Calculated properties

Calculations on a neutral copper monovacancy (V(Cu)) in MgSc₄Ir₂Cu in R3̄m (calculated in a cell of 32 atoms) with DFT-PBEsol yield a density of states within about 0.4 eV of the Fermi level of 0.694 states/eV per atom.
Calculations on a tungsten substitutional on niobium (W(Nb)) in NbMoRu₆ in P4/mmm (substitution level 1/4) with MS-B86bl yield a density of states within about 0.4 eV of the Fermi level of 0.973 states/eV per atom.
Calculations on a rhenium substitutional on niobium (Re(Nb)) (5-fold site) in γ-Nb₄N₃ in I4/mmm (substitution level 1/20) with DFT-HSE06 yield a density of states within about 0.4 eV of the Fermi level of 0.275 states/eV per atom.
Calculations on ZrFeCo4 in F-43m with MS-PBEl (remark: doubtful: the average over energy may be far from the value at the Fermi level itself, and can even change the other way) yield a density of states within about 0.4 eV of the Fermi level of 0.835 states/eV per atom and a spin polarisation near the Fermi level of -53.21 %.
Calculations on a bismuth substitutional on gold (Bi(Au)) (6-fold site) in Ni₃Au₃Te₈ in R3̄m (substitution level 1/6) with DFT-r2SCAN yield a density of states within about 0.4 eV of the Fermi level of 0.582 states/eV per atom.
Calculations on a neutral germanium monovacancy (V(Ge)) (site 2 of 3) in IrGe₂ in C2/m (calculated in a cell of 36 atoms) with DFT-r2SCAN (remark: doubtful) yield a density of states within about 0.4 eV of the Fermi level of 0.359 states/eV per atom.
Calculations on a chromium substitutional on tin (Cr(Sn)) (next to 6 Se) in Sn₂Pt₃S₃Se₇ in P3m1 (substitution level 1/6) with DFT-HSE06 yield a density of states within about 0.4 eV of the Fermi level of 0.126 states/eV per atom, a spin polarisation near the Fermi level of 9.04 %, a net spin moment of the cell of 2.84 μB and a largest spin moment on one atom of 3.114 μB.
With DFT-HSE06, we obtain for Ge substituting for Al in Nb6PtAl in Pm-3 (1 in 4) a density of states within about 0.4 eV of the Fermi level of 0.917 states/eV per atom.
Calculations on Hf₄ZrC₄ in I4/m with DFT-PBEsol yield a density of states within about 0.4 eV of the Fermi level of 0.279 states/eV per atom.
Calculations on neutral iron on the aluminum site (Fe(Al)) in Fe₄CoAl in P4/mmm (calculated in a cell of 24 atoms) with DFT-PBEsol yield a density of states within about 0.4 eV of the Fermi level of 1.036 states/eV per atom, a spin polarisation near the Fermi level of 0.54 %, a net spin moment of the cell of 41.75 μB and a largest spin moment on one atom of 2.537 μB.
With DFT-r2SCAN, we obtain for a gold substitutional on palladium (Au(Pd)) (site 1 of 3) in PtPd₅Ag₄ in P4/mmm (substitution level 1/20) (remark: doubtful: a missing or small moment may come from starting with too little spin, or none) a density of states within about 0.4 eV of the Fermi level of 0.726 states/eV per atom.
With AM05, we obtain for Cu₂Ni₂Zn₄SiGe in P2/m a density of states within about 0.4 eV of the Fermi level of 0.274 states/eV per atom.
Calculations on Mg substituting for Hf (4-fold site) in Hf3Ge2 in P4/mbm (1 in 18) with DFT-HSE06 yield a density of states within about 0.4 eV of the Fermi level of 0.382 states/eV per atom.
With vdW-DF2, we obtain for an iron substitutional on ruthenium (Fe(Ru)) in Sc₄RuPd₃ in P4/mmm (substitution level 1/4) a density of states within about 0.4 eV of the Fermi level of 0.596 states/eV per atom.
Calculations on Pt₅SnSb in P4/mmm with DFT-r2SCAN yield a density of states within about 0.4 eV of the Fermi level of 0.357 states/eV per atom.
Calculations on TiTaC in R3m with AM05 yield a density of states within about 0.4 eV of the Fermi level of 0.668 states/eV per atom.
With DFT-HSE06, we obtain for a neutral Ta-on-Nb antisite in TaNb2Rh3 in P4/mmm (24-atom cell) a density of states within about 0.4 eV of the Fermi level of 0.662 states/eV per atom.
With DFT-HSE06, we obtain for Ca₂Al₇Ga in C222 a density of states within about 0.4 eV of the Fermi level of 0.257 states/eV per atom.
Calculations on neutral titanium on the nickel site (Ti(Ni)) (site 4 of 4) in Ti₅Ni₅Ge₆ in Pm (calculated in a cell of 32 atoms) with DFT-PBEsol yield a density of states within about 0.4 eV of the Fermi level of 0.737 states/eV per atom.
With HSE12s, we obtain for Ag₃Zn₃In in P6₃/m a density of states within about 0.4 eV of the Fermi level of 0.216 states/eV per atom.
Calculations on a neutral arsenic monovacancy (V(As)) in Hf₆CuAs₂ in P31m (calculated in a cell of 27 atoms) with DFT-r2SCAN yield a density of states within about 0.4 eV of the Fermi level of 0.738 states/eV per atom.
With DFT-r2SCAN, we obtain for Sc2CoAl8 in P4/mmm a density of states within about 0.4 eV of the Fermi level of 0.306 states/eV per atom.
Calculations on a neutral Y vacancy in YRu2Zn2C in P4/mmm (24-atom cell) with DFT-PBEsol yield a density of states within about 0.4 eV of the Fermi level of 0.510 states/eV per atom.
With r²SCAN+rVV10, we obtain for La substituting for Ta (site 1 of 2) in 6R-TaSe2 in R3m (1 in 8) (remark: doubtful: the cells may differ in a second way, such as a distortion that only some of them made, so their differences needn't come from the stated change) a density of states within about 0.4 eV of the Fermi level of 0.439 states/eV per atom.